First-principles data

r2SCAN run on Fe₆Co₂PdPtNi₂ (Cm) (remark: doubtful: it includes the strain energy of another functional's geometry) finished: enthalpy of mixing ΔH_mix from the Amm2 end members Fe₃CoPtNi and Fe₃CoPdNi = -2.639 meV atom⁻¹